Task: estimate the RPBE-D3//r2SCAN+rVV10 result for Hf(NEtMe)4 adsorbed on fluorinated bixbyite Y2O3(111), with 3.1 bridging F per nm² (not dissociated, surface concentration 0.52E14 cm-2) (remark: not checked against measurements).
Answer: adsorbate binding energy E$_b$ (more negative = stronger binding) -1.65 eV